Computed values

Crystal & Symmetry & Case & Functional & Remark & a$_{iso}$(¹¹⁹Sn) [MHz] & ¹¹⁹Sn dipolar hyperfine coupling T (A∥ = a$_{iso}$ + 2T) [MHz] \\
\hline
rutile SnO2 & P42/mnm & vacancy of Sn, charge -1, spin 1/2, about C1 symmetry, nucleus: Sn with 6 O at 2.01 to 2.39 Å, 2.39 Å from the atom with the most spin & HSE06 hybrid DFT & the state is in doubt; the isotropic part lacks core polarization & 113 & 1.43 \\